Calculated properties

| crystal | symmetry | functional | remark | result |
|---|---|---|---|---|
| SrAgIrGe₂ | I-4m2, no. 119 | PET-OMat-S (machine-learned potential) | - | G_VRH 30.28 GPa; Hill Young's modulus EH 79.90 GPa; elastic modulus C11 123.9 GPa; elastic modulus C12 40.52 GPa; elastic modulus C13 57.11 GPa; elastic modulus C33 105.9 GPa |
| Na₄ZnAs₂ | R-3m, no. 166 | PET-MAD-S 1.6 (machine-learned potential) | - | G_VRH 8.78 GPa; Hill Young's modulus EH 23.41 GPa; elastic modulus C11 45.75 GPa; elastic modulus C12 10.03 GPa; elastic modulus C13 9.88 GPa; elastic modulus C33 61.49 GPa |
| Mo4C2SiGe | P-6m2 | PET-OMat-S (machine-learned potential) | - | G_VRH 83.07 GPa; Hill Young's modulus EH 220.8 GPa; elastic modulus C11 289.5 GPa; elastic modulus C12 145.1 GPa; elastic modulus C13 193.0 GPa; elastic modulus C33 310.9 GPa |
| SrAgIn | Imm2 | PET-OMAD-S (machine-learned potential) | - | G_VRH 18.00 GPa; Hill Young's modulus EH 47.25 GPa; Poisson's ratio (Voigt–Reuss–Hill average) 0.312; polycrystalline longitudinal sound velocity 3.199 km/s; shear sound speed (polycrystalline) 1.670 km/s; ΘD (elastic) 186.3 K |
| Lu₄Pd₃PtBi₄ | P-43m, no. 215 | PET-OMat-S (machine-learned potential) | - | G_VRH 39.51 GPa; Hill Young's modulus EH 102.2 GPa; elastic modulus C11 126.8 GPa; elastic modulus C12 60.57 GPa; elastic modulus C44 44.47 GPa; Poisson's ratio (Voigt–Reuss–Hill average) 0.294 |
| In₆P₃As₂Sb | P3m1, no. 156 | PET-MAD-S 1.6 (machine-learned potential) | - | G_VRH 26.17 GPa; Hill Young's modulus EH 68.20 GPa; elastic modulus C11 93.66 GPa; elastic modulus C12 42.53 GPa; elastic modulus C13 33.15 GPa; elastic modulus C33 114.4 GPa |
| SrLa | P4/nmm, no. 129 | MACE-MPA-0 (machine-learned potential) | - | G_VRH 11.31 GPa; Hill Young's modulus EH 28.68 GPa; elastic modulus C11 43.19 GPa; elastic modulus C12 -0.08 GPa; elastic modulus C13 15.69 GPa; elastic modulus C33 38.22 GPa |
| TaVCr₄Ga₂ | I4/mmm, no. 139 | MACE-MPA-0 (machine-learned potential) | - | G_VRH 90.48 GPa; Hill Young's modulus EH 231.5 GPa; elastic modulus C11 294.0 GPa; elastic modulus C12 102.5 GPa; elastic modulus C13 127.9 GPa; elastic modulus C33 269.7 GPa |
| AlPt₂Si₂ | C2/m, no. 12 | MACE-MPA-0 (machine-learned potential) | - | G_VRH 57.37 GPa; Hill Young's modulus EH 154.3 GPa; Poisson's ratio (Voigt–Reuss–Hill average) 0.345; polycrystalline longitudinal sound velocity 4.995 km/s; shear sound speed (polycrystalline) 2.432 km/s; ΘD (elastic) 321.4 K |
| NbMo₅W₂ | P-4m2, no. 115 | PET-OMat-S (machine-learned potential) | - | G_VRH 92.38 GPa; Hill Young's modulus EH 244.9 GPa; highest Γ-point phonon frequency of the simulation cell 296.3 1/cm; energy relative to the composition-weighted average of Nb₃W and Mo₃W in their Pm-3n forms -6.880 meV/atom; Poisson's ratio (Voigt–Reuss–Hill average) 0.326; polycrystalline longitudinal sound velocity 5.486 km/s |
| Pb3CdSe2Te2 | R-3m | PET-OMAD-S (machine-learned potential) | - | G_VRH 24.26 GPa; Hill Young's modulus EH 62.50 GPa; elastic modulus C11 74.62 GPa; elastic modulus C12 36.67 GPa; elastic modulus C13 35.59 GPa; elastic modulus C33 77.42 GPa |
| Lu₄Se₅S | P-1, no. 2 | PET-MAD-S 1.6 (machine-learned potential) | - | G_VRH 35.72 GPa; Hill Young's modulus EH 87.03 GPa; Poisson's ratio (Voigt–Reuss–Hill average) 0.218; polycrystalline longitudinal sound velocity 3.712 km/s; shear sound speed (polycrystalline) 2.228 km/s; ΘD (elastic) 247.7 K |
| SrYZn2Si2 | P-3m1 | MACE-MPA-0 (machine-learned potential) | - | G_VRH 45.50 GPa; Hill Young's modulus EH 110.3 GPa; elastic modulus C11 155.5 GPa; elastic modulus C12 34.57 GPa; elastic modulus C13 36.28 GPa; elastic modulus C33 77.78 GPa |
| Ni₃Ag₂AuIn₆ | R-3, no. 148 | PET-OMat-S (machine-learned potential) | - | G_VRH 20.88 GPa; Hill Young's modulus EH 56.62 GPa; highest Γ-point phonon frequency of the simulation cell 199.8 1/cm; energy relative to the composition-weighted average of NiAuIn₂ and NiAgIn₂ in their P-3m1 forms 2.063 meV/atom; Poisson's ratio (Voigt–Reuss–Hill average) 0.356; polycrystalline longitudinal sound velocity 3.302 km/s |
| Hg2Zn3S4Se | R3m | Stillinger-Weber (force field) | - | G_VRH 28.11 GPa; Hill Young's modulus EH 75.64 GPa; elastic modulus C11 122.6 GPa; elastic modulus C12 61.94 GPa; elastic modulus C13 59.24 GPa; elastic modulus C33 127.0 GPa |
| Ti₃TaRu₄ | P4/mmm, no. 123 | PET-OMat-S (machine-learned potential) | - | G_VRH 96.45 GPa; Hill Young's modulus EH 251.7 GPa; elastic modulus C11 361.0 GPa; elastic modulus C12 126.8 GPa; elastic modulus C13 149.6 GPa; elastic modulus C33 361.9 GPa |
| BeZn₃S₃Se | R3m, no. 160 | SevenNet-l3i5 (machine-learned potential) | - | G_VRH 29.73 GPa; Hill Young's modulus EH 78.30 GPa; elastic modulus C11 110.9 GPa; elastic modulus C12 54.87 GPa; elastic modulus C13 42.92 GPa; elastic modulus C33 138.6 GPa |
| CaMg₃Si₂ | Pn-3m, no. 224 | PBEsol | - | G_VRH 32.27 GPa; Hill Young's modulus EH 79.50 GPa; highest Γ-point phonon frequency of the simulation cell 325.6 1/cm; energy relative to the composition-weighted average of Mg₂Si and Ca₂Si in their Fm-3m forms 54.59 meV/atom; Poisson's ratio (Voigt–Reuss–Hill average) 0.232; polycrystalline longitudinal sound velocity 6.811 km/s |
| NbRhGe | F-43m | SevenNet-l3i5+D3(BJ) (machine-learned potential) | - | G_VRH 33.26 GPa; Hill Young's modulus EH 94.01 GPa; elastic modulus C11 214.4 GPa; elastic modulus C12 164.2 GPa; elastic modulus C44 40.17 GPa; Poisson's ratio (Voigt–Reuss–Hill average) 0.413 |
| Y₃LuCo₄C₄ | I-42m, no. 121 | MACE-MPA-0 (machine-learned potential) | - | G_VRH 62.17 GPa; Hill Young's modulus EH 163.8 GPa; highest Γ-point phonon frequency of the simulation cell 918.1 1/cm; energy relative to the composition-weighted average of YCoC and LuCoC in their P42/mmc forms 2.065 meV/atom; Poisson's ratio (Voigt–Reuss–Hill average) 0.317; polycrystalline longitudinal sound velocity 5.880 km/s |
| CuAuAgIn₂ | P3m1, no. 156 | MACE-MPA-0 (machine-learned potential) | - | G_VRH 13.18 GPa; Hill Young's modulus EH 37.17 GPa; elastic modulus C11 92.39 GPa; elastic modulus C12 71.96 GPa; elastic modulus C13 46.76 GPa; elastic modulus C33 104.4 GPa |
| Mn₄STe₃ | R3m, no. 160 | PET-OMat-S (machine-learned potential) | not the ground state | G_VRH 9.57 GPa; Hill Young's modulus EH 25.80 GPa; elastic modulus C11 41.37 GPa; elastic modulus C12 18.29 GPa; elastic modulus C13 20.75 GPa; elastic modulus C33 54.04 GPa |
| TiPdGe | F-43m | SevenNet-0+D3(BJ) (machine-learned potential) | - | G_VRH 10.24 GPa; Hill Young's modulus EH 29.99 GPa; elastic modulus C11 147.4 GPa; elastic modulus C12 137.8 GPa; elastic modulus C44 16.89 GPa; Poisson's ratio (Voigt–Reuss–Hill average) 0.465 |
| BaAs | P-6m2, no. 187 | r2SCAN | - | G_VRH 16.77 GPa; Hill Young's modulus EH 43.30 GPa; elastic modulus C11 66.41 GPa; elastic modulus C12 38.83 GPa; elastic modulus C13 13.60 GPa |
| ZrPtNiGa | P-6m2, no. 187 | PET-OMat-S (machine-learned potential) | - | G_VRH 55.59 GPa; Hill Young's modulus EH 149.3 GPa; elastic modulus C11 231.1 GPa; elastic modulus C12 136.4 GPa; elastic modulus C13 103.2 GPa; elastic modulus C33 277.5 GPa |
| Sr₂AgO₂I | R-3m, no. 166 | PET-MAD-S 1.6 (machine-learned potential) | - | G_VRH 19.97 GPa; Hill Young's modulus EH 52.89 GPa; elastic modulus C11 83.02 GPa; elastic modulus C12 36.77 GPa; elastic modulus C13 30.68 GPa; elastic modulus C33 89.23 GPa |
| YRu₂Sb₂ | I4/mmm, no. 139 | PET-OMat-S (machine-learned potential) | - | G_VRH 30.39 GPa; Hill Young's modulus EH 83.71 GPa; elastic modulus C11 152.9 GPa; elastic modulus C12 116.2 GPa; elastic modulus C13 75.53 GPa; elastic modulus C33 183.4 GPa |
| Ba3SSe2 | P-3m1 | MACE-MPA-0+D3(BJ) (machine-learned potential) | - | G_VRH 25.31 GPa; Hill Young's modulus EH 63.80 GPa; elastic modulus C11 75.82 GPa; elastic modulus C12 25.10 GPa; elastic modulus C13 31.78 GPa; elastic modulus C33 70.24 GPa |
| copper zinc silicon selenide | I-42m, no. 121 | PBEsol | - | G_VRH 29.97 GPa; Hill Young's modulus EH 79.17 GPa; elastic modulus C11 99.13 GPa; elastic modulus C12 60.58 GPa; elastic modulus C13 61.40 GPa |
| tetragonal SiS2 | I-42d | r2SCAN | - | G_VRH 22.15 GPa; Hill Young's modulus EH 53.48 GPa; elastic modulus C11 59.82 GPa; elastic modulus C12 -2.33 GPa; elastic modulus C13 29.67 GPa |
| WTiAl₁₀ | P312, no. 149 | PET-OMat-S (machine-learned potential) | - | G_VRH 76.36 GPa; Hill Young's modulus EH 184.7 GPa; elastic modulus C11 187.2 GPa; elastic modulus C12 56.11 GPa; elastic modulus C13 63.30 GPa; elastic modulus C33 218.2 GPa |
| Cd₂Be₃S₃Se₂ | Imm2, no. 44 | PET-OMAD-S (machine-learned potential) | - | G_VRH 32.78 GPa; Hill Young's modulus EH 85.44 GPa; Poisson's ratio (Voigt–Reuss–Hill average) 0.303; polycrystalline longitudinal sound velocity 5.125 km/s; shear sound speed (polycrystalline) 2.724 km/s; ΘD (elastic) 339.5 K |